DFT results

We ran HSEsol on the Au6 In2 Pd1(010) surface in C2/m, #12 (4.1-Å-thick slab) (remark: doubtful: the cells may differ in a second way, such as a distortion that only some of them made, so their differences needn't come from the stated change) and found that its work function is 4.51 eV. We ran r²SCAN on a film with its surfaces parallel to the (100) planes of Au5 Ni1 (~13 Å slab cut parallel to {100} of the tetragonal parent structure, with Ag occupying the outermost Au sites) and found that its work function is 4.31 eV. We ran GGA-PBEsol on the (0001) surface of Co2Si3 in P-3m1 (4.6 Å film) (remark: doubtful: a missing or small moment may come from starting with too little spin, or none) and found that its work function is 4.73 eV. We ran GGA-PBEsol on a film with its surfaces parallel to the (101) planes of Ca1 La2 O2 (thickness: approx. 12 Å, indexing: ordered cell) and found that its work function is 2.17 eV. We ran HSE03 on the La1 Ni4 Zn2(100) surface in I4/mmm, #139 (9.3-Å-thick slab) and found that its work function is 3.85 eV. When the Al5 Ir4 Ti1(110) surface in P4/mmm, #123 (6.2-Å-thick slab) is calculated with r²SCAN, the work function is 4.83 eV. We ran HSE06 on a (110) film of MoO2 (about 10 Å thick, with Se for the outermost O) and found that its work function is 4.87 eV. When the (110) surface of Hf3Au5 in P4/mmm (9.9 Å film) is calculated with r²SCAN, the work function is 4.45 eV. We ran GGA-PBEsol on the Mg4 Pt1 Si2(11-20) surface in R-3m, #166 (11.0-Å-thick slab) and found that its work function is 4.00 eV. We ran GGA-PBEsol on a film with its surfaces parallel to the (010) planes of Co1 Ir1 (thickness ≈ 8 Å, indexed as {0001} in the underlying hexagonal cell, Ru substituted for the outermost Co) and found that its work function is 5.44 eV. We ran LDA on the Ag1 La5 Zn4(110) surface in P4/mmm, #123 (10.5-Å-thick slab) (remark: doubtful: the cells may differ in a second way, such as a distortion that only some of them made, so their differences needn't come from the stated change) and found that its work function is 3.15 eV. When a (100) film of Pd2ZnIn2 (about 10 Å thick (on the ordered crystal's own axes), with Mg for the outermost In) is calculated with GGA-PBEsol, the work function is 3.93 eV. When the Fe3 Mn1(0001) surface in P6₃/mmc, #194 (9.7-Å-thick slab) is calculated with HSE06, the work function is 4.68 eV. When the Co3 Ni8(100) surface in C2/m, #12 (3.8-Å-thick slab) is calculated with GGA-PBEsol, the work function is 4.83 eV. We ran r²SCAN on the Ir1 Si1 Sr1(001) surface in P2₁3, #198 (9.7-Å-thick slab) and found that its work function is 2.12 eV. We ran LDA on the (0001) surface of Pt2In3 in P-3m1 (5.5 Å film) and found that its work function is 4.50 eV.